DFT results

crystal & space group & system & functional & remark & result \\
\hline
La/Nb co-doped tetragonal HfO$_{2}$ (P42/nmc) with 6.25% La and 6.25% Nb on the cation sites & - & film constrained in plane to the (001) net of the polar phase, biaxially strained by 0%, own lowest-energy orientation, alloy modeled by one Hf$_{28}$La$_{2}$Nb$_{2}$O$_{64}$ SQS & DFT (LDA) & not checked against measurements & mean optical permittivity 5.27 \\
polar orthorhombic (Pca21) Hf0.5Zr0.5O2 with Ga on 12.5% of the cation sites and compensating vacancies on 3.12% of the O sites & - & (111) film at +2% biaxial strain, one quasi-random Hf14Zr14Ga4O62 cell, single domain, axis 1 the long one and 3 along the polarization as counted from fluorite & DFT (r2SCAN) & not checked against measurements; the polar phase is strongly distorted & piezoelectric constant e33 -1.68 C/m²; piezoelectric constant e31 -2.18 C/m²; piezoelectric constant e32 -1.65 C/m²; piezoelectric constant e15 -0.27 C/m²; piezoelectric constant e24 0.80 C/m² \\
amorphous InGaZnO4 of low density (5.24 g/cm³) & - & In atom (bonded to 5 O; 4.00 Å from the defect) at an O vacancy holding one H (charge +1; as H on metal; the missing O was bonded to 1 In and 2 Zn; nearest metals Zn at 1.8 Å, In at 2.2 Å, Zn at 2.9 Å, Ga at 3.1 Å and Ga at 3.2 Å) & HSE06 on r2SCAN geometries & such values missed their lab check, which had only other elements; a learned potential made the glass; the sign means little, as η is near 1 & quadrupole coupling C_Q of ¹¹⁵In 94 MHz \\
fully strained (unrelaxed in-plane) epitaxial Ni layer on Zn(0001) & - & 2-monolayer film & r2SCAN+rVV10 & - & work function 4.73 eV; shortest distance from the first layer to substrate Zn 2.50 Å; Bader charge per atom of the first layer -0.05 e; magnitude of the top layer's Hirshfeld spin moment per atom 0.90 μB; top layer's d-band centre relative to the Fermi level -1.76 eV \\
monoclinic HfO2 & P21/c & Nb on Hf's site, charge +1, no free-carrier scattering, 1e20 defects/cm³ & PBEsol (partly with r2SCAN force constants) + T-matrix and Boltzmann transport & the same calculation in r2SCAN missed its lab check on dopants that give free carriers; the host's anharmonic force constants fit less well than usual & mean phonon-defect scattering rate from the mass change alone (1.5 THz) 0.28 ns⁻¹; mean phonon-defect scattering rate from the mass change alone (2 THz) 0.92 ns⁻¹; mean phonon-defect scattering rate from the mass change alone (3 THz) 6.1 ns⁻¹; mean phonon-defect scattering rate from the mass change alone (4 THz) 25 ns⁻¹; mean phonon-defect scattering rate from the mass change alone (6 THz) 39 ns⁻¹; mean phonon-defect scattering rate from the mass change alone (8 THz) 47 ns⁻¹ \\
aqueous equilibrium [Fe(C2O4)2(H2O)2]⁻ + C2O4²⁻ ⇌ [Fe(C2O4)3]³⁻ + 2 H2O & - & ligand, in any protonation state: oxalate & ωB97M-V/SMD//B3LYP-D4 with no outer waters & this method missed its lab check; the method's mean absolute error on like measurements is 8.1 log units & log10 of the binding constant at 25 °C 14.9; standard Gibbs energy of reaction at 25 °C -85.1 kJ/mol \\
CH$_{3}$C(CH)O* → CH$_{3}$C(C)O* + H* on Rh(111) & - & - & harmonic transition-state theory on rev-vdW-DF2 & this method missed its lab check on barriers & log10 of the forward rate constant in s⁻¹ (200 °C) 8.3; log10 of the forward rate constant in s⁻¹ (300 °C) 9.1; log10 of the forward rate constant in s⁻¹ (400 °C) 9.7; log10 of the backward rate constant in s⁻¹ (300 °C, per site at unit coverages) 8.3 \\
Mo3Si & Pm-3n & randomly placed Mo atoms on Si sites, 12.0 per 100 lattice sites, or 48% of the Si sites & DFT-PBEsol & - & root-mean-square displacement of the atoms from their lattice sites 0.04 Å; largest principal strain against the perfect crystal at equal volume (in any cell, uncertain by up to 2 points) 0.1 % \\
the gas-phase dissociative ionization e⁻ + Ir(OH)2 → Ir(OH)⁺ + OH + 2 e⁻ & - & - & B2GP-PLYP-D3(BJ)//ωB97X-D3(BJ) & not checked against measurements; a ground state's spin is unsure & thermochemical threshold energy at 0 K 12.64 eV \\
hcp Ru(0001) / 4 atomic planes of fcc Al(111) / hcp Ru(0001) junction & - & ordered bottom → top, strained ≤2.8%, close-packed directions in parallel & LAK + Landauer transport & the same calculation in r2SCAN missed its lab check on sharp joins of pure metals; an idealized interface & specific resistance 1.65 fΩ m²; mean electron reflection probability 73.5 %; Landauer conductance per area 0.4454 ×10¹⁵ S/m² \\
Mg-Hf co-doped wurtzite GaN with 8.33% Mg and 8.33% Hf on the cation sites & - & zero stress, one Ga$_{40}$Mg$_{4}$Hf$_{4}$N$_{48}$ special quasirandom structure (SQS) & DFT-PBEsol & not checked against measurements & longitudinal sound speed along c at open circuit 7.11 km/s \\
amorphous In-Sb oxide (In:Sb = 5:1) & - & - & hybrid DFT (HSE06) & a learned potential made the glass; not checked against measurements & mean electron effective mass 0.221 m_e \\
gas-phase dissociation Se(NMe2)(OH)⁺ → Se(OH) + NMe2⁺ & - & - & ωB97M-V//ωB97X-D3(BJ) & not checked against measurements; a ground state's spin is unsure; the ion is taken intact, though it has a lower isomer & dissociation energy at 0 K 3.27 eV \\
(101) surface of α-cristobalite SiO$_{2}$ with a single-silanol density of 4.9 nm⁻² & - & surface O atom (bonded to Si, and to Zr of the adsorbate; 0.3 Å below the adsorbate-free surface's top heavy atom) beside the adsorbed product of the step O-ZrCl3* + H2O → O-ZrCl2(OH)* + HCl (earlier: ZrCl4 binds at O-H and loses Cl as HCl), adsorbate coverage of 0.61 per nm² & r2SCAN+rVV10 & the product may have lower forms & bond length O-Si 1.61 Å; bond length O-Zr (to the adsorbate) 1.95 Å \\
the gas-phase dissociation PO2Cl → PO2 + Cl & - & - & CCSD(T)//ωB97X-D3(BJ) & not checked against measurements & bond dissociation energy at 0 K 3.43 eV \\
Hf(MeCp)2Me(OMe) adsorbed on Si(100)-(2×1), with one Cl on each dimer atom & - & coverage 0.42 per nm², reacted: split into HfC13H17OCl (with Cl from the surface, unbound) and CH3 (on Si), 1 Hf-C bond opened & RPBE-D3//r2SCAN+rVV10 & not checked against measurements; other products may be lower & reactive adsorption energy from the gas (negative if exothermic) -1.73 eV \\